r²SCAN shifted to the HSE06 gap run on BaPr2MnS5 in I4/mcm, tetragonal finished: long-wavelength refractive index = 2.55, optical permittivity ε_opt = 6.51, real refractive index (589 nm) = 2.78, birefringence in the long-wavelength limit = 0.023, birefringence at 589 nm = 0.038, threshold energy for direct absorption of 1 per micrometer = 2.42 eV
r²SCAN+U+rVV10 shifted to the HSE06 gap run on Li2PbMoCl8 in P-1, triclinic finished: long-wavelength refractive index = 2.01, optical permittivity ε_opt = 4.03, real refractive index (589 nm) = 2.00, birefringence in the long-wavelength limit = 0.164, birefringence at 589 nm = 0.344, threshold energy for direct absorption of 1 per micrometer = 1.67 eV
r²SCAN+rVV10 shifted to the HSE06 gap run on C12H16N4NiO4S in C2/c, monoclinic finished: long-wavelength refractive index = 1.70, optical permittivity ε_opt = 2.89, real refractive index (589 nm) = 1.73, birefringence in the long-wavelength limit = 0.201, birefringence at 589 nm = 0.222, constringence = 34
r²SCAN+U shifted to the HSE06 gap run on Fe2OF3 in Cm, monoclinic finished: long-wavelength refractive index = 1.86, optical permittivity ε_opt = 3.47, real refractive index (589 nm) = 1.88, birefringence in the long-wavelength limit = 0.295, birefringence at 589 nm = 0.384, threshold energy for direct absorption of 1 per micrometer = 1.62 eV
r²SCAN shifted to the HSE06 gap run on BaCaGeO4 in P2_1/m, monoclinic finished: long-wavelength refractive index = 1.76, optical permittivity ε_opt = 3.11, real refractive index (589 nm) = 1.79, birefringence in the long-wavelength limit = 0.055, birefringence at 589 nm = 0.057, constringence = 48
r²SCAN shifted to the HSE06 gap run on K2GaF5 in C2/m, monoclinic finished: long-wavelength refractive index = 1.42, optical permittivity ε_opt = 2.03, real refractive index (589 nm) = 1.43, birefringence in the long-wavelength limit = 0.008, birefringence at 589 nm = 0.008, constringence = 110
r²SCAN+rVV10 shifted to the HSE06 gap run on C21H16FN in P-1 finished: long-wavelength refractive index = 1.86, optical permittivity ε_opt = 3.45, real refractive index (589 nm) = 1.94, birefringence in the long-wavelength limit = 0.385, birefringence at 589 nm = 0.462, constringence = 14
r²SCAN shifted to the HSE06 gap run on Pr(OH)3 in P63/m finished: long-wavelength refractive index = 1.74, optical permittivity ε_opt = 3.02, real refractive index (589 nm) = 1.76, birefringence in the long-wavelength limit = 0.022, birefringence at 589 nm = 0.026, constringence = 55
r²SCAN+rVV10 shifted to the HSE06 gap run on Rb3KNa2Bi2 in P3m1, trigonal finished: long-wavelength refractive index = 2.83, optical permittivity ε_opt = 8.03, real refractive index (589 nm) = 3.22, birefringence in the long-wavelength limit = 0.191, birefringence at 589 nm = 0.028, threshold energy for direct absorption of 1 per micrometer = 0.61 eV
r²SCAN shifted to the HSE06 gap run on LiZn2InS4 in I-42m finished: long-wavelength refractive index = 2.24, optical permittivity ε_opt = 5.02, real refractive index (589 nm) = 2.34, birefringence in the long-wavelength limit = 0.003, birefringence at 589 nm = 0.003, constringence = 16
r²SCAN shifted to the HSE06 gap run on Er3CuSnS7 in P63 finished: long-wavelength refractive index = 2.61, optical permittivity ε_opt = 6.79, real refractive index (589 nm) = 2.78, birefringence in the long-wavelength limit = 0.006, birefringence at 589 nm = 0.019, threshold energy for direct absorption of 1 per micrometer = 2.73 eV
r²SCAN+U shifted to the HSE06 gap run on Ba3YMo2O9 in Cm, monoclinic finished: long-wavelength refractive index = 2.44, optical permittivity ε_opt = 5.95, real refractive index (589 nm) = 1.57, birefringence in the long-wavelength limit = 0.079, birefringence at 589 nm = 0.190, threshold energy for direct absorption of 1 per micrometer = 1.72 eV